Calculations on MgScGaO$_4$ [Imma] with GW (G0W0@HSE06) yield a computed band gap of 5.86 eV.